We ran HSE06 on r²SCAN geometries on an O atom (bonded to 3 In; 3.80 Å from the defect) at an O vacancy holding one H (charge +1; as H on metal; the missing O was bonded to 2 In and 1 Zn; nearest metals In at 2.0 Å, In at 2.1 Å, Zn at 2.2 Å, Zn at 3.1 Å and Ga at 3.2 Å) in low-density a-InGaZnO4 (ρ = 5.24 g/cm³) (remark: such values missed their lab check; a learned potential made the glass) and found that its C_Q(¹⁷O) is 2.04 MHz.
When the reaction SiICH3* → SiCH3* + I* on Mo(110) is calculated with harmonic transition-state theory on rev-vdW-DF2 (remark: this method missed its lab check on barriers; no saddle, as the path falls straight to the products; a reactant or product has no intact minimum), the common logarithm of the rate constant of the back reaction in s⁻¹ per site, at 300 °C and unit coverages is -0.1.